Calculated properties

r²SCAN+rVV10 run on MgS (100)/cubic C (100) finished: d_min (film–substrate) = 1.97 Å, potential step due to the interface dipole = -3.21 eV
r²SCAN+rVV10 run on Fm-3m KCl(110) on Ia-3d Y3Al5O12(110), fit 2 finished: d_min (film–substrate) = 2.32 Å
r²SCAN+rVV10 run on AlInN₂ (010) [wurtzite (10-10)]/trigonal SiO₂ (10-10) finished: d_min (film–substrate) = 1.76 Å
r²SCAN+rVV10 run on WC (10-10)/TaN (10-10) (P-6m2) finished: d_min (film–substrate) = 2.23 Å
r²SCAN+rVV10 run on Au (111)/AlPO₄ (0001) finished: d_min (film–substrate) = 2.33 Å, potential step due to the interface dipole = -1.79 eV
r²SCAN+rVV10 run on P42/mnm RuO2(101) on P42/mnm ZnSb2O6(101), fit 2 finished: d_min (film–substrate) = 1.91 Å, potential step due to the interface dipole = -0.886 eV
r²SCAN+rVV10 run on P4/nmm HfSiS(001) on Fm-3m CsH(100) finished: d_min (film–substrate) = 3.59 Å, potential step due to the interface dipole = 1.57 eV
r²SCAN+rVV10 run on Pt (111)/Ca₃VN₃ (010) finished: d_min (film–substrate) = 2.10 Å, potential step due to the interface dipole = 3.47 eV
r²SCAN+rVV10 run on P-3m1 PtSe2(0001) on Fm-3m Li2Te(110), fit 2 finished: d_min (film–substrate) = 2.75 Å, potential step due to the interface dipole = 0.277 eV
r²SCAN+rVV10 run on Ni (111)/NaBr (100) finished: d_min (film–substrate) = 2.67 Å, potential step due to the interface dipole = 1.63 eV
r²SCAN+rVV10 run on LiF (100)/Si (111), coincidence cell 2 finished: d_min (film–substrate) = 1.80 Å
r²SCAN+rVV10 run on NiAl (110)/Sr₃Sn₂O₇ (100) finished: d_min (film–substrate) = 1.86 Å, potential step due to the interface dipole = 3.46 eV
r²SCAN+rVV10 run on PrH₂ (111)/Lu₂SiO₅ (10-1) finished: d_min (film–substrate) = 2.12 Å, potential step due to the interface dipole = -0.129 eV
r²SCAN+rVV10 run on TiB (001)/BAs (100) finished: d_min (film–substrate) = 1.82 Å
r²SCAN+rVV10 run on P63/mcm Sc5Si3(10-10) on P63mc ZnO(11-20) finished: d_min (film–substrate) = 1.99 Å, potential step due to the interface dipole = -1.47 eV
r²SCAN+rVV10 run on Ti (0001)/NaMgAs (001) finished: d_min (film–substrate) = 2.84 Å, potential step due to the interface dipole = 3.02 eV
r²SCAN+rVV10 run on Pnma HfSi(210) on Fd-3m C(100) finished: d_min (film–substrate) = 1.96 Å, potential step due to the interface dipole = -1.49 eV
r²SCAN+rVV10 run on Ag₃Sn (100)/AlGaN₂ (110) [wurtzite (10-10)], coincidence cell 2 finished: d_min (film–substrate) = 2.19 Å, potential step due to the interface dipole = 0.148 eV
r²SCAN+rVV10 run on V₃B₂ (100)/SiC₂N₄ (100) finished: d_min (film–substrate) = 1.50 Å
r²SCAN+rVV10 run on LaCuO₃ (01-12)/SrTiO₃ (100), coincidence cell 3 finished: d_min (film–substrate) = 1.89 Å, potential step due to the interface dipole = -1.66 eV
r²SCAN+rVV10 run on V₃B₂ (100)/BaSnO₃ (100) finished: d_min (film–substrate) = 1.97 Å, potential step due to the interface dipole = -0.436 eV
r²SCAN+rVV10 run on MoB (001)/ZnF₂ (100) finished: d_min (film–substrate) = 2.15 Å, potential step due to the interface dipole = -1.22 eV
r²SCAN+rVV10 run on Pbcn W2C(010) on Fd-3m Si(110) finished: d_min (film–substrate) = 1.87 Å, potential step due to the interface dipole = -0.542 eV
r²SCAN+rVV10 run on Nb₅N₆ (10-12)/PbSb₂O₆ (10-11) finished: d_min (film–substrate) = 1.96 Å, potential step due to the interface dipole = -1.43 eV